Within HSE, Ca₃ScTiO₆ (R3̄c) is found to have a calculated band gap E_g of 1.98 eV.
Cs2BaFeI5F (Cm) was studied in r2SCAN+U, where its mass density equals 4.42 g/cm³ and its E_compound − E_competing phases equals 97 meV/atom.
Within r²SCAN, the (10-11) surface of PaOs3B (P63/mmc) is found to have a surface formation energy of 2.52 J/m2.
Within r2SCAN+U, Ba₃Mo₂O₇ (I4/mmm) is found to have a maximum local moment m_max of 1.04 Bohr magnetons, a J_s of 0.00 T and an energy by which FM order is favored over the best competing order of -108 meV per magnetic atom.
Within r2SCAN+rVV10, GeWTe₃ (P2/m) is found to have a magnetization M of 0.00 μB per atom.
Within HSE, Cs3Ag3Bi2 (Cmcm) is found to have a calculated direct band gap of 0.96 eV and a calculated electronic band gap E_g with SOC included of 0.86 eV.
Within r²SCAN, Er₂Al₃N₅ (Pca2₁) is found to have a volume of 12.2 A^3/atom.
cesium monosilicide (P4̄3n) was studied in HSE, where its calculated band gap E_g equals 2.14 eV.
Within r²SCAN, Ti6CrFe5N2 (P4mm) is found to have an E_form of -0.63 eV per atom.
Cs₂ZrMoO₆ (Fm3̄m) was studied in r²SCAN, where its E_form equals -2.41 eV per atom.
Within r2SCAN+U+rVV10, Sn3VO5 (C2/m) (remark: the magnetic order is undecided) is found to have a magnetization M of 0.00 μB per atom.
Within r²SCAN, BaIr5B3 (Fmmm) is found to have a volume of 15.5 A^3/atom.